Calculated properties

When a single Ta adatom on Ru(0001), with a quarter layer of O in hcp hollows (2×2) (surface reaction allowed) is calculated with DFT (PBEsol) (remark: the same calculation in r2SCAN+rVV10 missed its lab check; it reacts with the surface, and a lower structure may well be missing), the adatom binding energy Eb, free-atom reference (positive = bound) is 9.11 eV.
We ran DFT (r2SCAN) on Rh (Fm-3m) (in compression along [111], other stresses relaxed) (remark: run without spin, though a magnetic state lies lower at the highest stress) and found that its transverse strain along [1-10] at 0.8% compressive strain is 0.2 %, its transverse strain along [1-10] at 2% compressive strain is 0.5 %, its transverse strain along [1-10] at 4% compressive strain is 1.0 %, its transverse strain along [1-10] at 6% compressive strain is 1.6 %, its transverse strain along [1-10] at 8% compressive strain is 2.4 % and its transverse strain along [1-10] at 10% compressive strain is 3.4 %.
When an O atom (bonded to 1 In and 2 Zn; 3.42 Å from the defect) at an O vacancy (charge 0; the missing O was bonded to 1 In, 1 Ga and 2 Zn; nearest metals Ga at 1.5 Å, Zn at 1.7 Å, In at 2.3 Å, Zn at 2.6 Å and Zn at 3.3 Å) in amorphous InGaZnO4 is calculated with DFT (r2SCAN) (remark: not checked against measurements; a learned potential made the glass; with the core hole its sign may differ), the O 1s binding energy shift without final-state effects, relative to the O average in the defect-free film is -0.42 eV and the change in the atom's initial-state O 1s binding energy on introducing the defect is -0.10 eV.
When wurtzite Al0.67Sc0.33N with Ca on 8.33% of the cation sites and Hf on 8.33% of the cation sites (stress-free, one quasi-random Al24Sc16Hf4Ca4N48 cell, single domain) is calculated with r2SCAN+rVV10 (remark: this method missed its lab check; uncertain, as one strain is very soft), the d31 is -19.8 pm/V and the d15 is -2.0 pm/V.
When the initial uptake of RuO4 after the inhibitor butylamine (100 Pa; a layer with a one-molecule gap in each cell wherever it stays) on bare TiN(100) surface versus an amorphous SiO2 surface with 4.1 OH per nm² (precursor pressure of 10 Pa) is calculated with transition-state theory on r2SCAN+rVV10 (no better than guessing on published processes) (remark: this method missed its lab check on sticking probabilities; first steps on ideal surfaces, not a film's selectivity; one patch of a glass that a learned potential made; the limits are for a further step that takes 1 s or no time; the slab has a lower form; this approach missed its lab check on selectivity; uptake on TiN(100) is rough), the lower bound of log10 of the TiN(100)-to-SiO2 uptake-rate ratio at 150 °C is 11.3, the lower bound of log10 of the TiN(100)-to-SiO2 uptake-rate ratio at 250 °C is 10.0, the lower bound of log10 of the TiN(100)-to-SiO2 uptake-rate ratio at 350 °C is 9.1, the upper limit of log10 of the uptake rate on TiN(100) over that on SiO2 at 150 °C is 23.4, the upper limit of log10 of the uptake rate on TiN(100) over that on SiO2 at 250 °C is 22.0 and the upper limit of log10 of the uptake rate on TiN(100) over that on SiO2 at 350 °C is 21.1.
We ran r2SCAN-D4//ωB97X-D3(BJ) on the vapor-phase elimination of atomic H from YHCl2 to give YCl2 (remark: not checked against measurements) and found that its bond dissociation energy at 0 K is 2.93 eV.
We ran transition-state theory on HSE06-D3(BJ)//r2SCAN+rVV10 on H2 adsorbed on a full inhibitor layer of butylphosphonic acid (bound by BuPO3H2 + OH* → PC4H10O3* + H2O; 3.3 per nm²) on amorphous HfO2 with 6.7×10¹⁴ OH/cm² (A = 1.19 nm² per cell) (remark: r2SCAN+rVV10 missed its lab check on layers' densities and losses; one patch of a glass that a learned potential made) and found that its common logarithm of k_des in s⁻¹ for the molecularly adsorbed species leaving intact at 150 °C is 11.8, its common logarithm of k_des in s⁻¹ for the molecularly adsorbed species leaving intact at 250 °C is 11.7, its common logarithm of k_des in s⁻¹ for the molecularly adsorbed species leaving intact at 350 °C is 11.6 and its common logarithm of k_des in s⁻¹ for the molecularly adsorbed species leaving intact at 450 °C is 11.5.
We ran ωB97M-V//ωB97X-D3(BJ) on gaseous CH2C≡CH (name: propargyl radical) and found that its C 2p weight in the excess-electron MO of the relaxed anion is 89 %, its C 2s weight in the excess-electron MO of the relaxed anion is 8 % and its √⟨r²⟩ of the excess-electron orbital at the anion's equilibrium structure is 1.9 angstrom.